Computed values

According to HSE06+D3(BJ), Nb2WSeS5 (#8) (remark: doubtful: it includes the strain energy of another functional's geometry) has an E_mix (ref. Nb2WSe6 and Nb2WS6, both C2/m) of 4.602 meV/atom.